First-principles data

- alluaudite-type NaCo3H2P3O12: r²SCAN+U elastic constant (C44) 38.5 GPa, elastic constant (C55) 54.9 GPa, elastic constant (C66) 43.5 GPa, elastic constant (C15) 5.3 GPa, elastic constant (C25) 2.0 GPa, elastic constant (C35) -6.6 GPa
- CsNaC2 (Pbcm): r2SCAN elastic constant (C44) 12.9 GPa, elastic constant (C55) 6.3 GPa, elastic constant (C66) 8.3 GPa
- AlCdCuTe3 (Cm): r²SCAN+rVV10 elastic constant (C46) -5.9 GPa
- C12H8BrCuN2 (P-1): r²SCAN+rVV10 elastic constant (C24) 0.9 GPa, elastic constant (C25) -0.5 GPa, elastic constant (C26) -1.1 GPa, elastic constant (C34) -1.7 GPa, elastic constant (C35) -8.1 GPa, elastic constant (C36) -3.0 GPa
- Ru4Bi3YO14 (R-3m): r2SCAN elastic constant (C11) 306 GPa, elastic constant (C12) 138 GPa, elastic constant (C13) 127 GPa, elastic constant (C33) 328 GPa, elastic constant (C44) 91.5 GPa, elastic constant (C14) 3.6 GPa
- KSn2As3O12 (R-3c): r2SCAN elastic constant (C11) 133 GPa, elastic constant (C12) 81.2 GPa, elastic constant (C13) 81.2 GPa, elastic constant (C33) 150 GPa, elastic constant (C44) 53.0 GPa, elastic constant (C14) -18.2 GPa
- Ni2ZnGa (Fm-3m): r2SCAN elastic constant (C11) 183 GPa, elastic constant (C12) 171 GPa, elastic constant (C44) 114 GPa
- Fe8TaHf3 (R3m): r2SCAN elastic constant (C11) 307 GPa, elastic constant (C12) 97.9 GPa, elastic constant (C13) 88.8 GPa, elastic constant (C33) 318 GPa, elastic constant (C44) 95.3 GPa, elastic constant (C14) -13.1 GPa
- BiBaAs2 (C2/m): r²SCAN+rVV10 elastic constant (C11) 62.4 GPa, elastic constant (C12) 21.7 GPa, elastic constant (C13) 25.7 GPa, elastic constant (C22) 70.9 GPa, elastic constant (C23) 12.6 GPa, elastic constant (C33) 74.0 GPa
- RhDy2Si3 (P6_3/mmc): r2SCAN elastic constant (C11) 273 GPa, elastic constant (C12) 90.9 GPa, elastic constant (C13) 51.1 GPa, elastic constant (C33) 156 GPa, elastic constant (C44) 67.9 GPa
- IrRhNiSc (Pmmm): r2SCAN elastic constant (C11) 270 GPa, elastic constant (C12) 169 GPa, elastic constant (C13) 180 GPa, elastic constant (C22) 306 GPa, elastic constant (C23) 150 GPa, elastic constant (C33) 305 GPa
- MgPdGa2 (Cmcm): r2SCAN elastic constant (C44) 36.9 GPa, elastic constant (C55) 45.3 GPa, elastic constant (C66) 32.2 GPa